DFT results

| crystal | space group | system | theory | result |
|---|---|---|---|---|
| SnWTe4 | P3m1, No. 156 | - | rev-vdW-DF2 | density of states within about 0.2 eV of the Fermi level 0.579 states/eV per atom |
| Al4NiPt3 | R3, No. 146 | (0001) in-plane biaxial strain of -0.5% | GGA-PBEsol | lowest optical phonon at the zone centre (negative if imaginary) 102.0 cm⁻¹ |
| TaPO | P21/c | - | MACE-MPA-0 (machine-learned potential) | lowest optical phonon at the zone centre (negative if imaginary) 32.01 cm⁻¹ |
| Sb2AsPSe8 | - | two-dimensional crystal | DFT-LDA | ionization potential 5.5 eV |
| HfSi3C4 | P3m1, No. 156 | - | GFN1-xTB (tight binding) | volume 13 Å³ per atom |
| Sn8AuAg | C222, No. 21 | lattice parameters set to NiAuSn8 values | GGA-PBE | density of states within about 0.2 eV of the Fermi level 0.455 states/eV per atom |
| AlGaN2 | R3m, No. 160 | - | HSE06@PBE | calculated band gap 4.0 eV |
| Ge5Si2C3 | Cm, No. 8 | at p = 12 GPa | GGA-PBEsol | density of states within about 0.2 eV of the Fermi level 0.288 states/eV per atom |
| Ca2P | R-3m | - | r²SCAN+D3(BJ) | volume 34 Å³ per atom |
| antiperovskite GaCo3N | - | - | PET-OMat-S (machine-learned potential) | volume 11 Å³ per atom |
| CrTaS4 | P-6m2 | at 0.5 GPa | rev-vdW-DF2 | volume 18 Å³ per atom |
| AlGa5N5P | Cm, No. 8 | +1% axial strain in the [010] direction | GGA-PBE | longest distance from N to its first shell of neighbours 2.091 Å; mean transverse strain -0.241 % |